Computed values

r²SCAN+rVV10 gives In(OH)3 (P31m) a density of 4.01 g/cm³, an energy above competing phases of 71 meV/atom and a cohesive energy of 3.94 eV/atom. In the lab, In(OH)3 (cubic, Im-3) shows a density of 4.4 g/cm³ (298 K). r²SCAN gives tetragonal Co2Be (I4/mcm, No. 140) a largest atomic moment of 1.75 μB, a magnetisation of 1.31 T and a size of the spin polarisation at Fermi level of 56 %.